{"formula": "V6Ta", "sg": "No. 139", "xc": "r2SCAN meta-GGA", "DOS within ~0.2 eV of EF [states/eV per atom]": 1.563}